First-principles data

MoNi₂, slab cut parallel to the (001) plane, film thickness ca. 8 Å, {0001} surface in the underlying hexagonal setting, Cu substitution at the outermost Ni positions; GAM; work function: 4.6 eV